Simulation summary

formula & symmetry & case & theory & remark & result \\
\hline
Mg$_5$ZnS$_2$Te$_4$ & No. 8 & - & GW (G0W0@r²SCAN) & - & calculated E$_{gap}$ 3.1 eV \\
Hf$_2$TiSiC$_4$ & No. 156 & - & HSE06 hybrid DFT & - & lattice parameter a 3.406 angstrom; lattice parameter c 10.97 angstrom; crystallographic density D$_x$ 7.244 g/cm^3; average distance from each atom to its closest neighbor 2.019 angstrom; shortest C nearest-neighbour distance 1.904 angstrom; maximum first-shell bond length around carbon 2.215 angstrom \\
TlNbOBr$_4$ & No. 5 & shear strain of +1.8% between the [010] and [100] directions & HSE06 hybrid DFT & - & calculated E$_g$^dir 2.106 eV \\
Mg$_4$RhCu & No. 97 & shear strain of +6.75% between the [110] and [001] directions & PET-OMat-S (machine-learned potential) & - & strain energy per atom 7.716 meV atom⁻¹; shear stress 2.038 GPa \\
Nb$_3$V$_2$ & No. 69 & - & PET-MAD-S 1.6 (machine-learned potential) & - & maximum phonon frequency at Γ (simulation cell) 224.8 1/cm \\
K3AuSeS & R3c & - & r2SCAN meta-GGA & - & cell volume per atom 33 Å^3/atom \\
Cs$_2$CdSe$_2$ & No. 72 & - & LC-ωPBE+SOC & - & cell volume per atom 38 Å^3/atom \\
InAu$_2$Sb & No. 6 & -1.5% uniaxial deformation along [010] & HSE06 hybrid DFT & doubtful: it relaxed to a cell whose proportions differ from the given one's by over 8% & calculated E$_{gap}$ 0.0 eV \\
RaN$_2$ & No. 15 & - & r2SCAN meta-GGA & - & lowest q = 0 optical phonon frequency ν$_{opt}$ (minus sign if imaginary) 66.12 1/cm \\
AlBN$_2$ & No. 8 & - & HSE06 hybrid DFT & - & calculated E$_g$^dir 4.805 eV \\
CsI$_2$Cl & No. 166 & - & HSE06 hybrid DFT & - & cell volume per atom 47 Å^3/atom \\
V$_2$NiPd$_5$ & No. 139 & - & r2SCAN meta-GGA & doubtful & cell volume per atom 14 Å^3/atom \\